{"compound": "Ni₃Pt₃Al₂", "space_group": "Fmmm, #69", "method": "PET-OMat-S (machine-learned potential)", "remark": "doubtful: the cell and its end members may not have kept one structure", "mixing energy relative to Ni₃Al and Pt₃Al in the Pm3̄m structure [meV atom⁻¹]": -47.97}